DFT results

Co1 Rh1 (R-3m) / DFT (r2SCAN) / density of states within about 0.4 eV of the Fermi level 1.045 states/eV per atom / spin polarisation near the Fermi level -58.17 % / largest spin moment on one atom 2.143 μB